{"formula": "near-interfacial H_i defect in an a-ZrO₂/a-Al₂O₃ stack", "case": "distance to interface 1 = 2.2 Å, in a-Al₂O₃, CN(O) = 1 at q = +1, CN(Al) = 1 at q = -1", "xc": "HSE06", "remark": "one site in one model; this method missed its lab check", "transition level above valence band of amorphous ZrO2 (+1/-1) [eV]": 4.05, "transition level below conduction band of amorphous ZrO2 (+1/-1) [eV]": 1.01, "transition level above valence band of amorphous Al2O3 (+1/-1) [eV]": 4.02, "transition level below conduction band of amorphous Al2O3 (+1/-1) [eV]": 1.41}